CrTe<sub>2</sub>I in No. 12, 2D sheet, 1 layer thick by r²SCAN+rVV10 => ionization energy 5.48 eV
Zr<sub>3</sub>FeCu(100) slab in No. 12, thickness t = 3.9 Å by PET-OMat-S (machine-learned potential) (remark: doubtful) => surface energy 1.52 J/m2
Ba<sub>2</sub>AuCuAs<sub>2</sub>(11-20) slab in No. 187, thickness t = 11.0 Å by DFT (r2SCAN) => electron affinity 3.08 eV
NbW3S6Se2 in P-6m2, neutral W vacancy (site 2 of 2), 36-atom cell by r²SCAN+rVV10 => mean outward shift of the defect site's first shell of neighbours 0.040 Å, largest shift of a host atom 0.321 Å
Pt9InSn2 in P4/mmm by SCAN+rVV10 => density of states within about 0.4 eV of the Fermi level 0.411 states/eV per atom
ordered In<sub>0.4</sub>Ga<sub>0.6</sub>Sb in No. 22, cadmium dopant on a gallium site (CdGa) (site 2 of 2), 1 out of 9 by DFT-PBEsol => substitution energy 0.53 eV
In<sub>4</sub>FeRu<sub>3</sub>Ga<sub>4</sub> in No. 44 by DFT-PBEsol => mean distance from Fe to its 14 nearest neighbours 2.922 Å
SrHN(110) slab in No. 107, thickness t = 10.6 Å by DFT (r2SCAN) => electron affinity 1.02 eV